When Heusler InNi2Mg is calculated with r²SCAN, the magnetic moment is 0.00 Bohr magnetons per atom.
When RuLu2C2 (space group #62) is calculated with GGA-PBE, the magnetic moment is 0.00 Bohr magnetons per atom.
When Cs2Be2O3 (space group R-3m) is calculated with r2SCAN+rVV10, the magnetic moment is 0.00 Bohr magnetons per atom.
When alpha-UO3 (space group #164) is calculated with r²SCAN, the magnetic moment is 0.00 Bohr magnetons per atom.